We ran r2SCAN on cleavage through a sheet of Cu on Ni sites in the (110) plane of NiAl in Pm-3m (2.16 Cu per nm² or 1 per 4 primitive cells of the plane, neutral cell, cut between atomic planes 2.02 Å apart, with Ni and Al outermost on both sides, with Cu on the relaxed surface after cleaving) and found that its net Bader charge of copper is -1.11 e, its nearest Cu–Al separation is 2.509 Å and its height h_Cu above the highest host surface atom is -0.03 Å. We ran r2SCAN on a Cu_i center in dipalladium silicide in P-62m, #189 and found that its net Bader charge of copper is 0.04 e, its magnetic moment on the Cu atom is 0 μB, its relaxation volume ΔV_rel is 13.4 Å³, its nearest Cu–Si separation is 2.39 Å and its nearest Cu–Pd separation is 2.48 Å. We ran r2SCAN on Cu3Sn in Pmmn, #59 (D0_a, a longest, c intermediate, b shortest) and found that its net Bader atomic charge of Cu, site with 8 Cu plus 4 Sn nearest neighbors is -0.09 e and its QTAIM atomic charge of Sn surrounded by 12 Cu is 0.27 e. We ran r²SCAN on r²SCAN+rVV10 geometries on a surface Cu atom (bonded to 9 Cu, and to 2 C of the adsorbate; 0.2 Å above the adsorbate-free surface's top heavy atom) beside intact adsorbed (1,3-cyclohexadiene)(methylcyclopentadienyl)iridium on bare Cu(111) (coverage 0.67 per nm²) (remark: partly dissociated, with a bond stretched by over 18%) and found that its Q_Bader of Cu (ground state) is 0.13 e and its Bader charge on core-ionised Cu, counting the hole's positive charge is 0.62 e. When a surface Cu atom (bonded to O, and to N of the adsorbate; 0.5 Å below the adsorbate-free surface's top heavy atom) beside intact adsorbed pyridine on bare Cu2O(111) (coverage 0.81 per nm²) is calculated with r²SCAN on r²SCAN+rVV10 geometries (remark: another termination may be more stable; the surface is metastable, as it has a lower form; includes a rearrangement of the slab), the Q_Bader of Cu (ground state) is 0.54 e and the Bader charge on core-ionised Cu, counting the hole's positive charge is 1.11 e. When a Cu_Au center in gold dialuminide in Fm-3m, #225 is calculated with r2SCAN, the net Bader charge of copper is -3.16 e, the magnetic moment on the Cu atom is 0 μB, the relaxation volume ΔV_rel is -6.8 Å³ and the nearest Cu–Al separation is 2.51 Å.